First-principles data

An O atom (bonded to 1 In, 1 Ga and 2 Zn; 2.62 Å from the defect) at an O vacancy holding one H (charge -1; as H on metal; the missing O was bonded to 1 In, 1 Ga and 1 Zn; nearest metals In at 1.7 Å, Zn at 1.8 Å, Ga at 2.3 Å, In at 3.7 Å and In at 4.2 Å) in low-density a-InGaZnO4 model with ρ = 4.75 g·cm⁻³ was studied in r²SCAN (remark: such values missed their lab check; a learned potential made the glass; metals trap two of the electrons, and in HSE06 such forms are almost never as stable as charge +1), where its C_Q(¹⁷O) equals -1.77 MHz and its ηQ equals 0.86.